Simulation summary

Ti2VCN2 in I4mm, No. 107 by LDA (remark: doubtful: it includes the strain energy of another functional's geometry) -> ΔE_f -1.74 eV per atom